DFT results

r2SCAN with semicore states gives a Ga atom (bonded to 4 O at 1.81 to 1.86 Å) in a-Ga-Zn-O (cation ratio Ga:Zn = 2:1) (undefected host, quenched structure no. 3) (remark: such values missed their lab check; a learned potential made the glass) a gallium-71 quadrupolar coupling C_Q of -10.6 MHz.

r2SCAN ΔSCF on r2SCAN+rVV10 geometries predicts that an O atom (bonded to N and Ga of the surface) of adsorbed atomic O on pristine GaN(10-10) (at a coverage of 1.01/nm²) (remark: its lab check passed, but had no case like this) has a binding energy E_b of the oxygen 1s level with respect to the vacuum level of the surface without adsorbates (calibrated to one measured line) of 535.44 eV.

r2SCAN with half a core hole predicts that an O atom (neighbours In at 2.08 Å (which has 5 O), In at 2.10 Å (4 O), In at 2.27 Å (4 O), In at 2.30 Å (5 O); 2.69 Å from the defect) at an O vacancy (charge 0; the missing O was bonded to 3 In and 1 Zn; nearest metals Zn at 1.5 Å, In at 2.1 Å, In at 2.1 Å, In at 2.6 Å and In at 3.5 Å) in amorphous InGaZnO_x (In/Ga/Zn molar ratio 2/1/1) (remark: such values missed their lab check; a learned potential made the glass; it may ionize in a larger cell) has an O K-edge absorption onset shift relative to the same atom without the defect of -0.33 eV and an O K-edge XAS spectral centroid relative to that of the same atom in the absence of the defect of -0.28 eV.

DD-PBE0 predicts that interstitial H in amorphous In2O3 (in cells of 150 atoms) (averaged over samples, E_F at the CBM, relative to ½H2) (remark: a learned potential made the glass; not checked against measurements) has an E_form (q = +1, most stable site) of -1.47 eV and a lowest formation energy over sites at charge -1, considering only hydride configurations at -1 of 1.05 eV.